HSE06 gives Au on Si's site next to B on Si's site in diamond cubic Si (Fd-3m) (charge +1, spin 1/2, about C3v symmetry, nucleus: Si with 4 Si at 2.35 to 2.38 Å, 6.2 Å from the atom with the most spin, mean of 3 alike) (remark: sensitive to the k-mesh) a N↑ − N↓ in the atom's Voronoi cell of 0.024 electrons, a l = 0 projected spin population in the atom's PAW sphere of 0.001 electrons, an atomic p spin population ρp (PAW sphere) of 0.010 electrons and a d-orbital spin population in the atom's PAW sphere of 0.001 electrons.
HSE06 predicts that a pair made of an oxygen-site vacancy and a fluorine dopant on an oxygen site in baddeleyite-type HfO2 (charge 0, spin 1/2, on the O site with 4 Hf at a mean 2.20 Å and the O site with 3 Hf at a mean 2.08 Å, about C1 symmetry, nucleus: Hf with 5 O at 2.09 to 2.22 Å and 1 F at 2.21 Å, with the most spin) has a N↑ − N↓ in the atom's Voronoi cell of 0.346 electrons, a l = 0 projected spin population in the atom's PAW sphere of 0.002 electrons, an atomic p spin population ρp (PAW sphere) of 0.004 electrons and a d-orbital spin population in the atom's PAW sphere of 0.260 electrons.
PBEsol on HSE06 geometries gives a pair made of an interstitial copper atom and an aluminum dopant on a silicon site in low quartz (SiO2) (charge +1, spin 1/2, about C1 symmetry, nucleus: Cu with 3 O at 1.86 to 1.99 Å, part of the defect and with the most spin) a N↑ − N↓ in the atom's Voronoi cell of 0.602 electrons.
r2SCAN on HSE06 geometries predicts that a pair made of an interstitial oxygen atom and the carbon self-interstitial in 4H-SiC (P6_3mc, No. 186) (4H polytype, charge +1, spin 1/2, about Cs symmetry, nucleus: C with 4 Si at 1.79 to 1.91 Å, 2.85 Å from the atom with the most spin, mean of 2 alike) has a N↑ − N↓ in the atom's Voronoi cell of 0.031 electrons.